Simulation summary

- gaseous NbCl5(NHMe2)⁻, doublet, anion of: pentachloro(dimethylamine)niobium: ωB97X-D3(BJ) maximum bond angle θ(Cl-Nb-N) 171 °